Simulation summary

At the LDA level, a Cu2HfP2(0001) slab [No. 164] (18.2 Å thick layer) shows a calculated band gap of 0.00 eV.